First-principles data

| Crystal | System | Functional | Remark | Shift in the gas-referenced energy maximum of the proposed path relative to the clean surface [eV] |
|---|---|---|---|---|
| the reaction AlH3(N(CH3)3)* → AlH3* + N(CH3)3* on Al/Sc-terminated Al3Sc(111) precovered with 3.0 (Cp) per nm² | 2.03 nm² cell | optB88-vdW//rev-vdW-DF2 | the same calculation in rev-vdW-DF2 missed its lab check on clean surfaces' barriers; may include a further rebuilding of the surface; no saddle was found on the path; the clean surface's cell may differ in width | 0.15 |
| the reaction Mo((CH3)3CN)2(N(CH3)2)2* → Mo((CH3)3CN)(N(CH3)2)2* + (CH3)3CN* on Mo(321) precovered with 5.4 CH3 per nm² | 1.67 nm² cell | optB88-vdW//rev-vdW-DF2 | the same calculation in rev-vdW-DF2 missed its lab check on clean surfaces' barriers; the barrier may be far too high, as the path may not begin at the reactant's lowest pose; the layer rearranges into a higher form than its reference, and a lower one may exist; the search may have missed a lower arrangement of the layer; no saddle was found on the path; the clean surface's value is doubtful | 3.29 |
| reaction Rh(acac)(cod)* → Rh(cod)* + acac* on Rh(211) precovered with 5.6 Al per nm² | 1.78 nm² cell, acac: acetylacetonate, cod: 1,5-cyclooctadiene | optB88-vdW//rev-vdW-DF2 | the same calculation in rev-vdW-DF2 missed its lab check on clean surfaces' barriers; the clean surface was searched harder than the layer; no saddle was found on the path | -0.16 |
| Ru(PF3)5* → Ru(PF3)4* + PF3* on Ru(0001) precovered with 7.5 H atoms/nm² | surface cell area 1.59 nm² | r2SCAN+rVV10//rev-vdW-DF2 | the same calculation in rev-vdW-DF2 missed its lab check on clean surfaces' barriers; the barrier may be too high, as the path starts above the reactants' lowest state; no saddle was found on the path; the clean surface's value is doubtful | 0.74 |